First-principles data

non-crystalline SiO$_2$ with 4.1 surface OH groups per square nanometer, reaction O-[C2H6ClSi]* + Hf(NMe2)4 → O-Hf(NMe2)3* + [C2H6ClSi]NMe2 (Hf(NMe2)4 = tetrakis(dimethylamido)hafnium) at a full inhibitor layer of dichlorodimethylsilane (bound by SiMe2Cl2 + H* → SiC2H6Cl* + HCl; 2.8 per nm²), less one molecule per cell,, 1.45 nm² cell, gas at 10 Pa; transition-state theory on rev-vdW-DF2//r2SCAN+rVV10 (remark: not checked against measurements; from a constrained structure, not a true saddle; one patch of a glass that a learned potential made; the slab has a lower form; the true top may be higher; with estimated vibrations); common logarithm of the forward reaction rate coefficient (per second, from the adsorbed state) at 250 °C 0.7